DFT results

formula	case	method	remark	electron affinity [eV]
WMoSeS₂Te	ultrathin sheet, uniaxial strain εxx = +0.8%, x ∥ shortest lattice vector	rSCAN	doubtful	4.6
ScSbSeTe2	sheet	PBE	doubtful	5.0
WMoS₄	ultrathin sheet, biaxial in-plane strain ε = +1.5%	PBE	-	4.4
MoO₃	ultrathin sheet	HSE06@PBE	-	6.3
GaS	ultrathin sheet, biaxial in-plane strain ε = +4.5%	PBE0@PBE	-	4.0
SnS	ultrathin sheet	HSE06@PBE	-	2.9
HfTiS₂Se₂	ultrathin sheet, uniaxial strain εxx = +2.4%, x ∥ shortest lattice vector	PBEsol+SOC	-	5.4
SnBiSbTe4	sheet, +3% biaxial strain in its plane	LDA	-	4.9
HfZrSe₄	ultrathin sheet, uniaxial strain εxx = +1.5%, x ∥ shortest lattice vector	PBEsol	-	5.2
GeS	ultrathin sheet, biaxial in-plane strain ε = +1%	BLYP	-	2.9
Pt₂ZrTiS₈	ultrathin sheet, at the lattice parameters of Hf₂ZrTiS₈	HSEsol	-	5.4
CdBr2	sheet, -0.75% biaxial strain in its plane	PBE	-	4.0
CuF₂	ultrathin sheet, biaxial in-plane strain ε = +2.4%	PBEsol+U	-	5.9
W2S3Se	sheet	PBEsol+SOC	doubtful	3.6
WMoSe4	sheet	PBEsol	-	3.7
ZrTiP2Cl2	sheet	PBEsol	doubtful	4.8
InGaS₂	ultrathin sheet, biaxial in-plane strain ε = +1%	r2SCAN	doubtful	4.5
GaOCl	ultrathin sheet	RPBE	-	6.7
WTe₂	ultrathin sheet	revPBE	-	3.6
GeBi₂S₂Te₂	ultrathin sheet, +3.2% in-plane uniaxial strain perpendicular to the shortest lattice vector	PBE	doubtful	4.9
Pt₂SSe₃	ultrathin sheet, biaxial in-plane strain ε = +2.4%	PBE	doubtful	4.7
CaH2O2	sheet	MS2	-	0.9
Bi₂InSbS₆	ultrathin sheet	PBE	doubtful	4.8
AlNbAs₂Br₂	ultrathin sheet	HSE06@PBE	doubtful	4.5